DFT results

Q: What does GGA-PBEsol give for Mo₃ReS₈ in Imm2 (uniaxially strained by +1.5% along [100])?
A: The calculated electronic band gap is 0.00 eV.

Q: What does GGA-PBEsol give for body-centered cubic niobium (external pressure of 16 GPa)?
A: The calculated electronic band gap is 0.00 eV.
In the lab, Nb (Im-3m) at ambient pressure shows a band gap of 0 eV (a metal, no gap).